Calculated properties

At the DFT-PBEsol level, α-Ga2O3 (-1.6% biaxial strain in the (0001) plane) shows a directional harmonic mean hole mass ⟨1/m_h*⟩⁻¹ of 1.264 m_0, a strain energy E_s of 7.572 meV per atom and a mean in-plane stress (negative in compression) of -7.639 GPa. According to DFT-PBE, TaLuO4 (space group Cmmm) (remark: doubtful) has a directional harmonic mean hole mass ⟨1/m_h*⟩⁻¹ of 2.224 m_0. At the DFT-PBE level, YScInN3 (space group I4mm) (+1.5% biaxial strain in the (110) plane) (remark: doubtful) shows a directional harmonic mean hole mass ⟨1/m_h*⟩⁻¹ of 0.378 m_0. At the GLLB-SC level, Zn3SSe2 (space group P3m1) shows a directional harmonic mean hole mass ⟨1/m_h*⟩⁻¹ of 0.318 m_0. At the SCAN level, TiZrPb2O6 (space group I4mm) (-1% biaxial strain in the (001) plane) shows a directional harmonic mean hole mass ⟨1/m_h*⟩⁻¹ of 0.507 m_0. According to DFT-r2SCAN, K3Sb (space group P63/mmc) (at 4 GPa) (remark: doubtful) has a directional harmonic mean hole mass ⟨1/m_h*⟩⁻¹ of 1.357 m_0. At the PBEsol+D3(BJ) level, Hg3MgGe2Se8 (space group C2) (+0.8% biaxial strain in the (001) plane) shows a directional harmonic mean hole mass ⟨1/m_h*⟩⁻¹ of 0.130 m_0, a strain energy E_s of 0.931 meV per atom and a mean in-plane stress (negative in compression) of 0.702 GPa. At the DFT-PBEsol level, Mg2Zn2STe3 (space group Pm) shows a directional harmonic mean hole mass ⟨1/m_h*⟩⁻¹ of 0.297 m_0. According to PW91, Sr2TiSnO6 (space group Pmm2) (remark: doubtful) has a directional harmonic mean hole mass ⟨1/m_h*⟩⁻¹ of 1.129 m_0. At the DFT-r2SCAN level, ordered Ga0.5Al0.5N (space group P3m1) (-0.8% biaxial strain in the (0001) plane) shows a directional harmonic mean hole mass ⟨1/m_h*⟩⁻¹ of 0.684 m_0, a strain energy E_s of 2.206 meV per atom and a mean in-plane stress (negative in compression) of -3.856 GPa. According to DFT-PBEsol, Zn2CdMg2Se5 (space group Imm2) has a directional harmonic mean hole mass ⟨1/m_h*⟩⁻¹ of 0.367 m_0, a G_VRH of 19.11 GPa, an E_Hill of 51.34 GPa, a Poisson's ratio from the Hill-averaged bulk and shear moduli of 0.343 and a polycrystalline P-wave velocity of 4.185 km s⁻¹. According to GLLB-SC, HgPtF6 (space group R-3m) (remark: doubtful) has a directional harmonic mean hole mass ⟨1/m_h*⟩⁻¹ of 4.819 m_0.